## orthorhombic W$_2$TeO$_9$ (Cmmm, #65)
DFT-PBE results
cell length a: 7.433 Å
cell length b: 12.77 Å
c-axis lattice parameter: 3.826 Å
ρ: 5.845 g/cm^3
average nearest-neighbor distance ⟨d$_{NN}$⟩: 1.913 Å

## tetragonal InCo$_2$Zr$_2$ (P4/mbm, #127), +1.5% [100] uniaxial strain
DFT-PBEsol results
remark: doubtful: the k-mesh, or the interpolation on it, may be too coarse
mean density of states in a window of roughly ±0.2 eV centred on E$_F$: 0.899 states/eV per atom

## tetragonal NiCo$_3$Fe$_4$ (P4/mmm, #123), shear strain of +2.25% between the [100] and [001] directions
DFT (LDA) results
mean density of states in a window of roughly ±0.2 eV centred on E$_F$: 1.064 states/eV per atom
spin polarization around the Fermi energy: -72.57 %
largest on-site spin moment: 2.658 Bohr magnetons

## rock-salt EuS (Fm-3m)
TPSS results
remark: doubtful
mean density of states in a window of roughly ±0.2 eV centred on E$_F$: 0.826 states/eV per atom
spin polarization around the Fermi energy: 83.51 %